[PBEsol+DMFT] PtPd2 (P-3m1), +3% biaxial strain in the (0001) plane: long-time d-shell moment in the paramagnet (maximum over sites) = 0.098 Bohr magnetons, largest instantaneous d-shell magnetic moment = 0.733 Bohr magnetons, quasiparticle mass enhancement = 1.115
[PBEsol+DMFT] K2TiH5 (P4/mmm), on the lattice of K2CrH5: long-time d-shell moment in the paramagnet (maximum over sites) = 0.739 Bohr magnetons, largest instantaneous d-shell magnetic moment = 1.507 Bohr magnetons, quasiparticle mass enhancement = 2.439
[PBEsol+DMFT] LaCo2Sn2B (P4/mmm), on the lattice of LaCo2Ga2B: long-time d-shell moment in the paramagnet (maximum over sites) = 0.281 Bohr magnetons, largest instantaneous d-shell magnetic moment = 1.359 Bohr magnetons, quasiparticle mass enhancement = 1.408
[PBEsol+DMFT] NaCrTiS4 (Cm): long-time d-shell moment in the paramagnet (maximum over sites) = 3.052 Bohr magnetons, largest instantaneous d-shell magnetic moment = 3.283 Bohr magnetons
[PBEsol+DMFT] TiSnS4 (P3m1), -1% biaxial strain in the (0001) plane: long-time d-shell moment in the paramagnet (maximum over sites) = 0.000 Bohr magnetons, largest instantaneous d-shell magnetic moment = 1.426 Bohr magnetons
[PBEsol+DMFT] Fe3Si (triiron silicide) (Fm-3m): long-time d-shell moment in the paramagnet (maximum over sites) = 2.359 Bohr magnetons, largest instantaneous d-shell magnetic moment = 2.621 Bohr magnetons
[PBEsol+DMFT] LaCuNiP2 (I-4m2): long-time d-shell moment in the paramagnet (maximum over sites) = 0.041 Bohr magnetons, largest instantaneous d-shell magnetic moment = 0.985 Bohr magnetons, quasiparticle mass enhancement = 1.101
[PBEsol+DMFT] ZrTiIr (Imma): long-time d-shell moment in the paramagnet (maximum over sites) = 0.107 Bohr magnetons, largest instantaneous d-shell magnetic moment = 1.600 Bohr magnetons, quasiparticle mass enhancement = 1.081
[PBEsol+DMFT] Ta2Ti3Ir (R-3m): long-time d-shell moment in the paramagnet (maximum over sites) = 0.111 Bohr magnetons, largest instantaneous d-shell magnetic moment = 1.611 Bohr magnetons, quasiparticle mass enhancement = 1.097
[PBEsol+DMFT] hcp Mn (P63/mmc): long-time d-shell moment in the paramagnet (maximum over sites) = 0.411 Bohr magnetons, largest instantaneous d-shell magnetic moment = 2.076 Bohr magnetons, quasiparticle mass enhancement = 1.547
[PBEsol+DMFT] NbRh4Al5 (P4/mmm): long-time d-shell moment in the paramagnet (maximum over sites) = 0.076 Bohr magnetons, largest instantaneous d-shell magnetic moment = 1.709 Bohr magnetons, quasiparticle mass enhancement = 1.082
[PBEsol+DMFT] TaWV2P4 (Fmm2): long-time d-shell moment in the paramagnet (maximum over sites) = 0.168 Bohr magnetons, largest instantaneous d-shell magnetic moment = 1.832 Bohr magnetons, quasiparticle mass enhancement = 1.168
[PBEsol+DMFT] Fe5Ga (Cmmm), +1.6% biaxial strain in the (001) plane, other dimensions held: long-time d-shell moment in the paramagnet (maximum over sites) = 2.287 Bohr magnetons, largest instantaneous d-shell magnetic moment = 2.604 Bohr magnetons
[PBEsol+DMFT] CuAgMnSbS4 (I-4): long-time d-shell moment in the paramagnet (maximum over sites) = 4.347 Bohr magnetons, largest instantaneous d-shell magnetic moment = 4.409 Bohr magnetons
[PBEsol+DMFT] CrIr5 (Cmmm): long-time d-shell moment in the paramagnet (maximum over sites) = 0.837 Bohr magnetons, largest instantaneous d-shell magnetic moment = 2.203 Bohr magnetons, quasiparticle mass enhancement = 1.339
[PBEsol+DMFT] AuCoS2 (R-3m): long-time d-shell moment in the paramagnet (maximum over sites) = 0.000 Bohr magnetons, largest instantaneous d-shell magnetic moment = 1.259 Bohr magnetons
[PBEsol+DMFT] Ti3Cu4 (I4/mmm), -2% biaxial strain in the (001) plane: long-time d-shell moment in the paramagnet (maximum over sites) = 0.384 Bohr magnetons, largest instantaneous d-shell magnetic moment = 1.701 Bohr magnetons, quasiparticle mass enhancement = 1.321
[PBEsol+DMFT] CoSn4 (Ccce): long-time d-shell moment in the paramagnet (maximum over sites) = 0.085 Bohr magnetons, largest instantaneous d-shell magnetic moment = 1.353 Bohr magnetons, quasiparticle mass enhancement = 1.141
[PBEsol+DMFT] Hg2CuTi-type Ti2CoGa: long-time d-shell moment in the paramagnet (maximum over sites) = 1.022 Bohr magnetons, largest instantaneous d-shell magnetic moment = 1.858 Bohr magnetons, quasiparticle mass enhancement = 1.820
[PBEsol+DMFT] V6WO12 (R-3): long-time d-shell moment in the paramagnet (maximum over sites) = 1.941 Bohr magnetons, largest instantaneous d-shell magnetic moment = 2.152 Bohr magnetons
[PBEsol+DMFT] FeCo2PtN (P4/mmm): long-time d-shell moment in the paramagnet (maximum over sites) = 2.458 Bohr magnetons, largest instantaneous d-shell magnetic moment = 2.737 Bohr magnetons
[PBEsol+DMFT] CoRh2Pd (I-4m2): long-time d-shell moment in the paramagnet (maximum over sites) = 1.533 Bohr magnetons, largest instantaneous d-shell magnetic moment = 1.906 Bohr magnetons, quasiparticle mass enhancement = 2.830
[PBEsol+DMFT] YFe2Ga2C (P4/mmm): long-time d-shell moment in the paramagnet (maximum over sites) = 0.456 Bohr magnetons, largest instantaneous d-shell magnetic moment = 1.787 Bohr magnetons, quasiparticle mass enhancement = 1.438
[PBEsol+DMFT] MnFeNiGa (Imm2): long-time d-shell moment in the paramagnet (maximum over sites) = 3.149 Bohr magnetons, largest instantaneous d-shell magnetic moment = 3.398 Bohr magnetons
[PBEsol+DMFT] CaNi3Al2 (P6/mmm): long-time d-shell moment in the paramagnet (maximum over sites) = 0.037 Bohr magnetons, largest instantaneous d-shell magnetic moment = 0.941 Bohr magnetons, quasiparticle mass enhancement = 1.171
[PBEsol+DMFT] B2 ruthenium aluminide (Pm-3m): long-time d-shell moment in the paramagnet (maximum over sites) = 0.144 Bohr magnetons, largest instantaneous d-shell magnetic moment = 1.409 Bohr magnetons, quasiparticle mass enhancement = 1.199
[PBEsol+DMFT] Mn2FeAl (P4/mmm), on the lattice of Mn2FeGa: long-time d-shell moment in the paramagnet (maximum over sites) = 1.968 Bohr magnetons, largest instantaneous d-shell magnetic moment = 2.657 Bohr magnetons
[PBEsol+DMFT] TaNbAsP (Pmm2): long-time d-shell moment in the paramagnet (maximum over sites) = 0.066 Bohr magnetons, largest instantaneous d-shell magnetic moment = 1.726 Bohr magnetons, quasiparticle mass enhancement = 1.045
[PBEsol+DMFT] Zr5TiO6 (P-6): long-time d-shell moment in the paramagnet (maximum over sites) = 0.000 Bohr magnetons, largest instantaneous d-shell magnetic moment = 1.433 Bohr magnetons, quasiparticle mass enhancement = 1.093
[PBEsol+DMFT] hexagonal niobium diboride: long-time d-shell moment in the paramagnet (maximum over sites) = 0.000 Bohr magnetons, largest instantaneous d-shell magnetic moment = 1.677 Bohr magnetons, quasiparticle mass enhancement = 1.064
[PBEsol+DMFT] Sr2RuAuSi2 (P-4m2): long-time d-shell moment in the paramagnet (maximum over sites) = 0.062 Bohr magnetons, largest instantaneous d-shell magnetic moment = 1.409 Bohr magnetons, quasiparticle mass enhancement = 1.036
[PBEsol+DMFT] NbOFBr2 (C2): long-time d-shell moment in the paramagnet (maximum over sites) = 0.000 Bohr magnetons, largest instantaneous d-shell magnetic moment = 1.447 Bohr magnetons